DFT results

## amorphous InGaZnO4 of low density (5.24 g/cm³), O atom (neighbours Ga at 1.90 Å (which has 4 O), Ga at 1.96 Å (3 O), Ga at 1.99 Å (4 O); 2.03 Å from the defect) at an O vacancy (charge 0; the missing O was bonded to 2 Ga and 1 Zn; nearest metals Ga at 1.7 Å, Ga at 1.8 Å, Zn at 1.9 Å, Zn at 2.9 Å and Zn at 3.6 Å)
r2SCAN with half a core hole results
remark: such values missed their lab check; a learned potential made the glass
defect-induced shift of the same atom's O K-edge onset: -0.06 eV
O K-edge absorption centroid shift relative to the same atom without the defect: -0.35 eV